DFT results

PET-OMat-S (machine-learned potential) gives Li3Cu3P2S8 (space group P1) a bulk modulus of 51 GPa.
PET-OMat-S (machine-learned potential) predicts that Fe3Mo (space group Pm-3n) has a bulk modulus of 198 GPa.
DFT (PBEsol) gives YMgAl4 (space group F-43m) (keeping the CaMgAl4 lattice) a bulk modulus of 66 GPa.
DFT-LDA predicts that tetragonal H4NI has a bulk modulus of 15 GPa. As measured, H4NI (8-coordinate, Pm-3m) has a bulk modulus of 18.8 GPa (8-coordinate polymorph).